crystal & symmetry & system & method & result \\
\hline
half-Heusler titanium cobalt antimonide & F$\bar{4}$3m & -1.2% biaxial strain in the (111) plane & PBE0 & computed smallest direct gap 3.129 eV \\
Sn$_3$GeO$_8$ & R$\bar{3}$ & - & PBEsol & lowest optical phonon at the zone centre (negative if imaginary) 72.94 cm⁻¹ \\
BiSbSe$_4$ & Cmcm & - & r2SCAN & mean electron effective mass 0.97 electron masses \\
CuCrOS & Pm & +1.2% shear strain between [010] and [100] & PBEsol & net magnetic moment 0.00 μB per atom \\